Cu6BiO8 in Fm-3m, neutral Cu interstitial, 30-atom cell | r2SCAN meta-GGA | greatest distance moved by any host atom: 0.069 Å
Hf5TiCuTe2 in Amm2, no. 38 | PET-OMAD-S (machine-learned potential) | E_form: -0.41 eV atom⁻¹
MgPbSnS3(11-20) slab in P3m1, no. 156, 5.9-Å-thick slab | HSE06 hybrid DFT | computed minimum direct energy gap: 0.854 eV
HfZrCSb in P-3m1, no. 164 | HSE06 hybrid DFT | density of electronic states g(E) within roughly 0.4 eV on either side of the Fermi level: 0.403 states/eV per atom